Calculated properties

Ag₃Hg₂Cl₈ [C2/m, No. 12]; DFT-HSE06; calculated band gap 0.00 eV